Zn2InSbO6 [R3, #146] by r2SCAN meta-GGA => band gap pressure coefficient 34.7 meV/GPa, calculated slope of E_g versus the natural logarithm of volume -6.33 eV, calculated hydrostatic deformation potential of the lowest direct gap (dE/d ln V) -6.37 eV, bulk modulus 182 GPa
CuSeO3 [C2/m, #12] by r2SCAN+rVV10 => band gap pressure coefficient -7.1 meV/GPa, calculated slope of E_g versus the natural logarithm of volume 0.21 eV, calculated hydrostatic deformation potential of the lowest direct gap (dE/d ln V) 0.43 eV, d ln M/d ln V 0.09, bulk modulus 29.0 GPa
cubic HfO2 [Fm-3m, #225] by r2SCAN meta-GGA => band gap pressure coefficient 9.9 meV/GPa, calculated slope of E_g versus the natural logarithm of volume -2.69 eV, calculated hydrostatic deformation potential of the lowest direct gap (dE/d ln V) -2.69 eV, bulk modulus 271 GPa; vs observed: HfO2 (PbCl2 type, Pnma): bulk modulus = 340 GPa
Ca2AlNbO6 [P21/c] by r2SCAN meta-GGA => band gap pressure coefficient 15.3 meV/GPa, calculated slope of E_g versus the natural logarithm of volume -2.89 eV, calculated hydrostatic deformation potential of the lowest direct gap (dE/d ln V) -2.87 eV, bulk modulus 189 GPa
Gd(NO3)3 [P21/c, #14] by r2SCAN+rVV10 => band gap pressure coefficient -10.0 meV/GPa, calculated slope of E_g versus the natural logarithm of volume 0.24 eV, calculated hydrostatic deformation potential of the lowest direct gap (dE/d ln V) 0.14 eV, d ln M/d ln V 0.00, bulk modulus 24.5 GPa
potassium manganese oxide (KMn2O4) [P-1, #2] by r2SCAN+U => band gap pressure coefficient -11.2 meV/GPa, calculated slope of E_g versus the natural logarithm of volume 0.88 eV, calculated hydrostatic deformation potential of the lowest direct gap (dE/d ln V) 0.55 eV, d ln M/d ln V 0.22, bulk modulus 78.8 GPa
BaAl2O4 [P6322] by r2SCAN meta-GGA => band gap pressure coefficient 31.2 meV/GPa, calculated slope of E_g versus the natural logarithm of volume -2.92 eV, calculated hydrostatic deformation potential of the lowest direct gap (dE/d ln V) -3.68 eV, bulk modulus 93.6 GPa
spinel ZnRh2O4 by r2SCAN meta-GGA => band gap pressure coefficient 10.6 meV/GPa, calculated slope of E_g versus the natural logarithm of volume -2.13 eV, calculated hydrostatic deformation potential of the lowest direct gap (dE/d ln V) -2.02 eV, bulk modulus 201 GPa
Sr3Fe3N5 [P-1] by r2SCAN meta-GGA => band gap pressure coefficient -10.4 meV/GPa, calculated slope of E_g versus the natural logarithm of volume 1.05 eV, calculated hydrostatic deformation potential of the lowest direct gap (dE/d ln V) 0.81 eV, d ln M/d ln V 0.55, bulk modulus 100 GPa
Ca2Fe2O5 [Pnma] by r2SCAN+U => band gap pressure coefficient -23.1 meV/GPa, calculated slope of E_g versus the natural logarithm of volume 3.17 eV, calculated hydrostatic deformation potential of the lowest direct gap (dE/d ln V) 2.61 eV, d ln M/d ln V 0.09, bulk modulus 138 GPa
protactinium bromide (PaBr11) [P-1, #2] by r2SCAN+rVV10 => band gap pressure coefficient -17.8 meV/GPa, calculated slope of E_g versus the natural logarithm of volume 0.20 eV, calculated hydrostatic deformation potential of the lowest direct gap (dE/d ln V) 0.38 eV, bulk modulus 11.1 GPa
magnesium gallium rhodium oxide (MgGaRhO4) [Imma, #74] by r2SCAN meta-GGA => band gap pressure coefficient 13.5 meV/GPa, calculated slope of E_g versus the natural logarithm of volume -2.69 eV, calculated hydrostatic deformation potential of the lowest direct gap (dE/d ln V) -2.69 eV, bulk modulus 200 GPa
zinc beryllium oxide (Zn2BeO3) [Imm2, #44] by r2SCAN meta-GGA => band gap pressure coefficient 14.7 meV/GPa, calculated slope of E_g versus the natural logarithm of volume -2.44 eV, calculated hydrostatic deformation potential of the lowest direct gap (dE/d ln V) -2.44 eV, bulk modulus 166 GPa
cadmium zinc telluride (CdZn4Te5) [P3m1, #156] by r2SCAN+rVV10 => band gap pressure coefficient 65.6 meV/GPa, calculated slope of E_g versus the natural logarithm of volume -3.23 eV, calculated hydrostatic deformation potential of the lowest direct gap (dE/d ln V) -3.23 eV, bulk modulus 49.3 GPa
zinc manganese sulfide (Zn3MnS4) [P-43m, #215] by r2SCAN meta-GGA => band gap pressure coefficient 44.2 meV/GPa, calculated slope of E_g versus the natural logarithm of volume -3.26 eV, calculated hydrostatic deformation potential of the lowest direct gap (dE/d ln V) -3.30 eV, d ln M/d ln V 0.06, bulk modulus 73.7 GPa
alpha-cristobalite BeF2 by r2SCAN meta-GGA => band gap pressure coefficient 305 meV/GPa, calculated slope of E_g versus the natural logarithm of volume -2.92 eV, calculated hydrostatic deformation potential of the lowest direct gap (dE/d ln V) -2.92 eV, bulk modulus 9.6 GPa; vs observed: BeF2 (amorphous): bulk modulus = 19 GPa (adiabatic)